Simulation summary

Within optB88-vdW//rev-vdW-DF2, AlClF2* dissociation to AlF2* + Cl* on the IrAl(110) surface exposing both Al and Ir (remark: the same calculation in rev-vdW-DF2 missed its lab check; an earlier saddle may be higher) is found to have an energy barrier for the surface reaction from the adsorbed initial state of 0.49 eV and an ETS − E(gas-phase reactant) of -1.82 eV.

the reaction MoCp(NH)* → Mo(NH)* + (Cp)* on Mo/N-terminated β-Mo2N(001) was studied in RPBE//rev-vdW-DF2 (remark: the saddle has no imaginary mode on a rigid slab; close to its periodic image, so may depend on the cell's size; a much lower path may exist; DFT didn't follow the whole path), where its energy barrier for the surface reaction from the adsorbed initial state equals 2.57 eV.

*CH3CH → *CH3 + *CH on the Si-terminated (111) facet of C54-TiSi2 was studied in RPBE//rev-vdW-DF2, where its energy barrier for the surface reaction from the adsorbed initial state equals 1.78 eV.

Within optB88-vdW//rev-vdW-DF2, the bond scission of adsorbed H2O that gives OH* and H* on molybdenum (321) (remark: the same calculation in rev-vdW-DF2 missed its lab check) is found to have an energy barrier for the surface reaction from the adsorbed initial state of 0.38 eV and an ETS − E(gas-phase reactant) of -0.47 eV.

Within RPBE//rev-vdW-DF2, the reaction Ir(MeCp)(cod)* → Ir(cyclo[C(CH2)CHCHCHCH])(cod)* + H* on Ir(111) precovered with 1.2 (MeCp) per nm² (1.61 nm² cell, cod: 1,5-cyclooctadiene) (remark: the reactant is unbound in this method, so this means little) is found to have an energy barrier for the surface reaction from the adsorbed initial state of 1.03 eV.

Within RPBE//rev-vdW-DF2, SiCl3CH3* → CH3* + SiCl3* on W(110) (remark: the path may rise further; only an estimate, as no saddle converged; further bonds break past the saddle; the reactant is unbound in this method, so this means little) is found to have an energy barrier for the surface reaction from the adsorbed initial state of 0.13 eV.

the bond scission of adsorbed CH3CHNHCH3 that gives CH3CNHCH3* and H* on ruthenium (0001) was studied in r2SCAN+rVV10//rev-vdW-DF2 (remark: the same calculation in rev-vdW-DF2 missed its lab check), where its energy barrier for the surface reaction from the adsorbed initial state equals 0.31 eV.

SiH3SiH2SiH2* → SiH2SiH2* + SiH3* on Si-terminated Mo3Si(110) was studied in optB88-vdW//rev-vdW-DF2 (remark: the same calculation in rev-vdW-DF2 missed its lab check; an adsorbate has partly split), where its energy barrier for the surface reaction from the adsorbed initial state equals 0.28 eV.